{"compound": "iron digermanide", "space_group": "P4_2/mnm, tetragonal", "method": "PBEsol", "lowest Γ-point phonon frequency excluding acoustic modes (imaginary reported as negative) [cm⁻¹]": 73.25}
{"compound": "ReIr5", "space_group": "Cmmm, orthorhombic", "system": "+1.5% (001) biaxial strain", "method": "HSE06", "DOS near EF (about ±0.2 eV) [states/eV per atom]": 0.585, "strain energy [meV per atom]": 13.97, "average in-plane stress (tensile positive) [GPa]": 10.33}